Computed values

WNb₃S₇Te [Pm, No. 6], -1.2% isotropic strain within the (001) plane | rev-vdW-DF2 | density of states N(E) averaged over approximately E_F ± 0.4 eV: 0.658 states/eV per atom | E(ε) − E(0): 4.507 meV/atom | average in-plane stress (tensile positive): -2.690 GPa
W₂CoPt₉ [P4/mmm, No. 123] | HISS | density of states N(E) averaged over approximately E_F ± 0.4 eV: 0.382 states/eV per atom | spin polarization near E_F: -54.57 % | maximum site-projected spin moment: 2.106 Bohr magnetons
Hf4Ag3AuCu16 [P-43m], at 3 GPa | r²SCAN | density of states N(E) averaged over approximately E_F ± 0.4 eV: 0.414 states/eV per atom
Hf₃PtS₄Te₄ [P2/m, No. 10], +3% isotropic strain within the (100) plane | DFT-LDA | density of states N(E) averaged over approximately E_F ± 0.4 eV: 0.281 states/eV per atom